| compound | symmetry | method | near-Fermi-level density of states (DOS, window half-width ≈ 0.2 eV) [states/eV per atom] |
|---|---|---|---|
| ordered ZrS1.5Se0.5 | Cm | HLE17 | 0.199 |